First-principles data

Formula & Symmetry & System & Functional & Density of states within about 0.2 eV of the Fermi level [states/eV per atom] \\
\hline
Zr2Sc2N3(001) surface & C2/m, monoclinic & film thickness 16.3 Å & r²SCAN & 0.481 \\
Zr2Hf6N & Fm-3m, cubic & - & HSE & 0.738 \\